1. Pt<sub>3</sub>Sn(111)/B-terminated MoB<sub>2</sub>(0001) interface: r2SCAN+rVV10 contact angle 29 degrees
2. NiAl(110) on ReB2(10−10) (rhenium diboride structure): r2SCAN+rVV10 (remark: the work of adhesion missed its lab check) contact angle 0 degrees
3. Au(111) on ScN(001) (rock salt structure): r2SCAN+rVV10 (remark: this method failed its lab check) contact angle 83 degrees
4. Ti(0001)/MoSi<sub>2</sub>(001) interface: r2SCAN+rVV10 (remark: this method failed its lab check) contact angle 32 degrees
5. Bi(0001)/N-terminated MoN(11−20) interface: r2SCAN+rVV10 contact angle 0 degrees
6. Zr(0001)/TiN(001) interface: r2SCAN+rVV10 (remark: this method failed its lab check) contact angle 41 degrees
7. TiN(001)/NbSi<sub>2</sub>(0001) interface: r2SCAN+rVV10 contact angle 54 degrees
8. Ti(0001)/TaSi<sub>2</sub>(11−21) interface: r2SCAN+rVV10 (remark: this method failed its lab check) contact angle 12 degrees
9. Au(001)/C-terminated WC(0001) interface: r2SCAN+rVV10 (remark: the work of adhesion missed its lab check) contact angle 0 degrees
10. Bi(0001)/ZnO(10−10) interface: r2SCAN+rVV10 (remark: this method failed a lab check: a work of adhesion's change between two substrates) contact angle 55 degrees
11. NiAl(110)/TaN-terminated Ta<sub>2</sub>N(−12−11) interface: r2SCAN+rVV10 contact angle 47 degrees
12. Sb(0001)/zinc blende-type BN(110) interface: r2SCAN+rVV10 (remark: this method failed its lab check) contact angle 81 degrees